{"compound": "GdScSi", "space_group": "I4/mmm", "system": "+3% biaxial strain in the (001) plane", "method": "MACE-MPA-0 (machine-learned potential)", "strain-induced change in total energy [meV atom⁻¹]": 17.79, "mean biaxial stress (tension positive) [GPa]": 3.925}
{"compound": "MgIr2Al2", "space_group": "Pmmn", "method": "PBEsol", "mean density of states in a window of roughly ±0.2 eV centred on E_F [states/eV per atom]": 0.294, "polycrystalline shear modulus in the Voigt-Reuss-Hill approximation [GPa]": 56.31, "Young's modulus (Voigt–Reuss–Hill average) [GPa]": 149.9, "Hill-averaged Poisson ratio": 0.331, "longitudinal wave velocity of the polycrystalline aggregate [km/s]": 4.809, "transverse elastic wave velocity in the polycrystal [km/s]": 2.418}
{"compound": "Ti2W10Al3Cu", "space_group": "Fmm2", "method": "r2SCAN", "mean density of states in a window of roughly ±0.4 eV centred on E_F [states/eV per atom]": 0.744}
{"compound": "LaBi2O4I", "space_group": "P4/mmm", "method": "BEEF-vdW", "ΔH_f [eV atom⁻¹]": -2.01}
{"compound": "WCo2Zn", "space_group": "P4/mmm", "system": "-2.4% biaxial strain in the (001) plane", "method": "HISS+SOC", "mean density of states in a window of roughly ±0.2 eV centred on E_F [states/eV per atom]": 0.404, "mean magnitude of the group velocity on the Fermi surface [10⁵ m/s]": 6.664}
{"compound": "TiRh2Al5", "space_group": "Cm", "method": "r2SCAN", "ΔH_f [eV atom⁻¹]": -0.57}
{"compound": "cadmium manganite", "space_group": "Imma", "method": "HSE06", "computed electronic band gap [eV]": 1.62}
{"compound": "SrCa3Cu4", "space_group": "P3m1", "system": "+2% uniaxial strain along [1-100]", "method": "BEEF-vdW", "mean density of states in a window of roughly ±0.2 eV centred on E_F [states/eV per atom]": 0.556}
{"compound": "Ti2InN", "space_group": "R-3m", "method": "PBEsol", "computed electronic band gap [eV]": 0.00, "measured": "Ti2InN (Cr2AlC type, P63/mmc): band gap = 0 eV (a metal, no gap)"}
{"compound": "Sb4SSe5", "space_group": "C2/m", "method": "PET-MAD-S 1.6 (machine-learned potential)", "cell volume per atom [Å^3/atom]": 28.8}
{"compound": "Ir6LiAl5", "space_group": "Cmmm", "method": "PET-MAD-S 1.6 (machine-learned potential)", "ΔH_f [eV atom⁻¹]": -0.95}
{"compound": "lead dioxide", "space_group": "Pnma", "system": "+2% uniaxial strain along [010]", "method": "r2SCAN", "longest Pb bond length in the first coordination shell [Å]": 2.343, "average strain perpendicular to the loading direction [%]": -0.682}
{"compound": "LaAgS", "space_group": "P4/nmm", "method": "mBEEF", "mean density of states in a window of roughly ±0.2 eV centred on E_F [states/eV per atom]": 0.149}
{"compound": "BaLaNO", "space_group": "R3m", "system": "-0.8% biaxial strain in the (0001) plane", "method": "r2SCAN", "cell volume per atom [Å^3/atom]": 19.7}
{"compound": "CuV2Se4", "space_group": "C2/m", "method": "HSE06", "ΔH_f [eV atom⁻¹]": -0.67}
{"compound": "Mg4CdHgCu2Se8", "space_group": "Pm", "method": "PBEsol", "cell volume per atom [Å^3/atom]": 25.0}
{"compound": "MgZr2Pt9", "space_group": "P4/mmm", "system": "+1% biaxial strain in the (110) plane", "method": "r²SCAN+D3(BJ)+SOC", "mean density of states in a window of roughly ±0.4 eV centred on E_F [states/eV per atom]": 0.528}
{"compound": "BaLi4Sb2", "space_group": "R-3m", "system": "+2.25% shear strain between [0001] and [11-20]", "method": "PBEsol+D3(BJ)", "strain-induced change in total energy [meV atom⁻¹]": 0.489, "τ [GPa]": 0.440}
{"compound": "IrCo11", "space_group": "P-62m", "method": "r2SCAN", "cell volume per atom [Å^3/atom]": 11.0}
{"compound": "LaNbVSi2C", "space_group": "P4/mmm", "system": "at 5 GPa", "method": "PBEsol", "unit-cell parameter a [Å]": 4.132, "c-axis lattice parameter [Å]": 22.15, "calculated density [g/cc]": 6.164, "average nearest-neighbor distance [Å]": 2.282, "min. C–1NN distance [Å]": 2.066, "longest C bond length in the first coordination shell [Å]": 2.075}
{"compound": "Fe4Ir2GaSi", "space_group": "P-4m2", "method": "LAK", "net magnetic moment μ [Bohr magnetons per atom]": 1.45}
{"compound": "NiCu6Al", "space_group": "P4/mmm", "method": "MN12-SX", "computed electronic band gap [eV]": 0.00}
{"compound": "boron monoselenide", "space_group": "Fmm2", "method": "MN15", "computed electronic band gap [eV]": 4.27}
{"compound": "Ag2MnWO6", "space_group": "R3", "method": "PBEsol", "E_onset (α = 10 μm⁻¹) [eV]": 1.682, "R at 589 nm [%]": 36.09, "index of refraction n for 589 nm light": 3.401, "optical extinction coefficient at a wavelength of 589 nm": 1.386, "index of refraction n for 193 nm light": 1.587, "optical extinction coefficient at a wavelength of 193 nm": 1.092}